DFT results

Within optB88-vdW//rev-vdW-DF2, the reaction MoO2(acac)2* → MoO2(acac)* + acac* on Mo(110) precovered with 14.3 Al per nm² (1.75 nm² cell, acac: acetylacetonate) (remark: the same calculation in rev-vdW-DF2 missed its lab check on clean surfaces' barriers; the barrier may be too high, as the path starts above the reactants' lowest state; a lower path, on which other bonds change too, may exist; only an estimate, as no saddle converged; further bonds break past the saddle) is found to have an ETS − EIS, with the adsorbed reactant as initial state of 1.70 eV, a transition-state energy referenced to the vapour-phase reactant of -3.70 eV and a coverage-induced shift of the transition-state energy from its clean-surface value, both relative to the gas phase of 2.22 eV.
Within r²SCAN+rVV10//rev-vdW-DF2, the reaction Al(C2H5)2(Cp)* → Al(C2H5)2* + (Cp)* on Al-terminated RuAl(100) (remark: the same calculation in rev-vdW-DF2 missed its lab check; an adsorbate's ring lies on the surface, and has nearly left its metal) is found to have an ETS − EIS, with the adsorbed reactant as initial state of 0.35 eV.
the elementary step CH3C(C)NC(CH2)NC(CH2)CH2* → CH3C(C)NCCH2* + CH2C(CH2)N* over Al/Cu-terminated η2-CuAl(001) with lattice axes ordered b < c < a was studied in optB88-vdW//rev-vdW-DF2 (remark: the same calculation in rev-vdW-DF2 missed its lab check), where its ETS − EIS, with the adsorbed reactant as initial state equals 1.16 eV.
the reaction N2* → 2 N* on Si/Ti-terminated Ti5Si3(0001) was studied in rev-vdW-DF2 (remark: this method missed its lab check; the program warned about an electronic state), where its ETS − EIS, with the adsorbed reactant as initial state equals 0.70 eV and its transition-state energy referenced to the vapour-phase reactant equals -1.78 eV.
the dissociation of adsorbed NH into adsorbed H and N on Al-terminated NiAl(100) was studied in r²SCAN+rVV10//rev-vdW-DF2 (remark: the same calculation in rev-vdW-DF2 missed its lab check), where its ETS − EIS, with the adsorbed reactant as initial state equals 1.67 eV.
H abstraction from CH3CH2I* forming CH2CH2I* and H* on Ru(0001) functionalized with 2.5 acac per nm² (1.59 nm² cell, acac: acetylacetonate) was studied in rev-vdW-DF2 (remark: this method missed its lab check on clean surfaces' barriers; the barrier may be too high, as the path starts above the reactants' lowest state), where its ETS − EIS, with the adsorbed reactant as initial state equals 2.22 eV and its transition-state energy referenced to the vapour-phase reactant equals 0.61 eV.
the reaction Si2H6* → SiH3SiH2* + H* on Si-terminated C54-TiSi2(111) precovered with 10.3 CH3 per nm² (1.36 nm² cell) was studied in optB88-vdW//rev-vdW-DF2 (remark: the same calculation in rev-vdW-DF2 missed its lab check on clean surfaces' barriers; the surface itself rearranges; the layer rearranges into a lower form than its reference; an adsorbed state may be short-lived; the layer has a lower arrangement that the search missed; counts from the reactant's rearranged layer; may include a further rebuilding of the surface; the barrier may be too low, as DFT didn't follow the whole path), where its ETS − EIS, with the adsorbed reactant as initial state equals 2.28 eV.
the elementary step BH2OC(CH3)(CHC(CH3)(O))* → BHOC(CH3)(CHC(CH3)(O))* + H* over the Ni(111) slab was studied in rev-vdW-DF2 (remark: this method missed its lab check; a lower, chelated state may have been missed), where its ETS − EIS, with the adsorbed reactant as initial state equals 0.05 eV.
Within rev-vdW-DF2, CH2NN(a) → CH2(a) + N2(a) on the platinum (111) surface (remark: this method missed its lab check) is found to have an ETS − EIS, with the adsorbed reactant as initial state of 0.44 eV.
Within RPBE//rev-vdW-DF2, dissociation of adsorbed HCl into adsorbed Cl and H on Si-terminated IrSi(011) (lattice axes ordered b < a < c) precovered with 12.7 F per nm² (surface cell area 1.57 nm²) (remark: the surface itself rearranges; the layer rearranges into a lower form than its reference; the layer has a lower arrangement that the search missed; counts from the reactant's rearranged layer; the search may have missed a lower arrangement of the layer; may include a further rebuilding of the surface; the layer is metastable; only an estimate, as no saddle converged) is found to have an ETS − EIS, with the adsorbed reactant as initial state of 0.66 eV.
Within r²SCAN+rVV10//rev-vdW-DF2, WCl* decomposition into W* and Cl* on the Si-terminated (112) surface of the tetragonal polymorph of WSi2 precovered with 12.1 Si atoms per nm² (surface cell area 1.24 nm²) (remark: the same calculation in rev-vdW-DF2 missed its lab check on clean surfaces' barriers; the surface itself rearranges) is found to have an ETS − EIS, with the adsorbed reactant as initial state of 0.40 eV and a coverage-induced shift of the transition-state energy from its clean-surface value, both relative to the gas phase of -0.79 eV.
Within r²SCAN+rVV10//rev-vdW-DF2, the SiHCl3* → SiCl3* + H* step on Si-terminated CoSi2(111) at a 1,4-diisopropyl-1,4-diazabutadiene (iPr-dad) precoverage of 0.7 nm⁻² (1.49 nm² cell, iPr-dad: 1,4-diisopropyl-1,4-diazabutadiene) (remark: the same calculation in rev-vdW-DF2 missed its lab check on clean surfaces' barriers; DFT didn't follow the whole path) is found to have an ETS − EIS, with the adsorbed reactant as initial state of 0.33 eV and a transition-state energy referenced to the vapour-phase reactant of -0.18 eV.
CH2C* dissociation to CHC* and H* on Mo/Si-terminated t-MoSi2(110) was studied in RPBE//rev-vdW-DF2 (remark: a much lower path may exist), where its ETS − EIS, with the adsorbed reactant as initial state equals 1.69 eV.
Within rev-vdW-DF2, the reaction Si2Cl6* → SiCl2SiCl3* + Cl* on Ni-terminated δ-Ni2Si(100) (axes b < a < c) precovered with 3.8 Cl per nm² (surface cell area 1.05 nm²) (remark: this method missed its lab check on clean surfaces' barriers; the layer rearranges into a higher form than its reference, and a lower one may exist; DFT didn't follow the whole path) is found to have an ETS − EIS, with the adsorbed reactant as initial state of 0.55 eV.
Within rev-vdW-DF2, the reaction Cu(hfac)(cod)* → Cu(cyclo[CCH2CH2CHCHCH2CH2CH])(hfac)* + H* on Al-terminated θ-CuAl2(001) precovered with 1.6 hfac per nm² (1.83 nm² cell, cod: 1,5-cyclooctadiene, hfac: hexafluoroacetylacetonate) (remark: this method missed its lab check on clean surfaces' barriers; the surface itself rearranges; the layer rearranges into a higher form than its reference, and a lower one may exist; an adsorbed state may be short-lived; it may split as it lands; the barrier may be far too high, as the path may not begin at the reactant's lowest pose) is found to have an ETS − EIS, with the adsorbed reactant as initial state of 1.67 eV.
CHCCCHCO(a) → CHCCCH(a) + CO(a) on the iridium (100) surface was studied in RPBE//rev-vdW-DF2, where its ETS − EIS, with the adsorbed reactant as initial state equals 0.30 eV.